DFT results

| crystal | space group | system | theory | result | experiment |
|---|---|---|---|---|---|
| Ru2CuAl | Pmn2_1 | - | PBEsol | lattice constant a 4.327 Å; lattice constant b 4.554 Å; lattice constant c 5.301 Å; density 9.303 g/cm³; mean distance to the nearest neighbour 2.585 Å; shortest distance between two atoms 2.580 Å | - |
| CoNi3Si8 | P4/mmm | - | LDA | lattice constant a 3.768 Å; lattice constant c 10.57 Å | - |
| Mg5ZnO6 | C2/m | - | PBEsol | lattice constant a 13.00 Å; lattice constant b 2.987 Å; lattice constant c 5.967 Å; β of the conventional cell 103.3 ° | - |
| ordered Ga0.4Al0.6As0.6Sb0.4 | P1 | - | PBE | lattice constant a 4.206 Å; lattice constant b 5.913 Å; lattice constant c 11.13 Å | - |
| NaBa2ReO6 | Fm-3m | - | PBEsol | lattice constant a 8.291 Å; density 6.757 g/cm³; mean distance to the nearest neighbour 2.136 Å; mean distance from Ba to its 12 nearest neighbours 2.937 Å | a = 8.296 Å (cubic ordered perovskite) |
| SnS2 | I-42d | - | r²SCAN | lattice constant a 5.901 Å; lattice constant c 9.932 Å; density 3.512 g/cm³; mean distance to the nearest neighbour 2.410 Å; shortest distance between two atoms 2.410 Å | SnS2 (hexagonal, P-3m1): density = 4.51 g/cm³ |
| Mg2LaTaO6 | R-3 | Sr substituting for La, substitution level 1/4 | PBEsol | lattice constant a 5.572 Å; lattice constant c 14.29 Å; mean distance from the doped site to its 6 nearest neighbours 2.458 Å; change in volume per atom 0.291 % | - |
| SnSi6C7 | R3m | - | PBEsol | lattice constant a 3.148 Å; lattice constant c 54.31 Å | - |
| ordered Ga0.5Al0.5Sb | P3m1 | Sn substituting for Al (site 1 of 3), substitution level 1/12 | PBEsol | lattice constant a 4.368 Å; mean distance from the doped site to its 4 nearest neighbours 2.828 Å; change in volume per atom 1.510 % | - |
| ordered Hf0.5Ti0.5O2 | P2_1/m | - | PBEsol | lattice constant a 6.176 Å; lattice constant b 3.849 Å; lattice constant c 9.273 Å; density 4.375 g/cm³; mean distance to the nearest neighbour 1.881 Å; β of the conventional cell 91.35 ° | Hf0.5Ti0.5O2 (Pbcn): density = 7.21 g/cm³ |
| Au3Ag2Cu7 | P-4m2 | Mn substituting for Cu (site 2 of 4), 7.14% Mn-doped | PBEsol | lattice constant a 3.787 Å; lattice constant c 11.57 Å; mean distance from the doped site to its 12 nearest neighbours 2.733 Å; change in volume per atom 0.876 % | - |
| Hf3Zr4C2N5 | I4mm | O substituting for N (next to 1 Hf and 5 Zr), 10% O-doped | PBEsol | lattice constant a 3.223 Å; lattice constant c 31.99 Å; mean distance from the doped site to its 6 nearest neighbours 2.304 Å; change in volume per atom -0.019 % | - |